When Ag3Au2Zn2 (Immm) is calculated with r2SCAN, the V/N is 16.7 A^3/atom.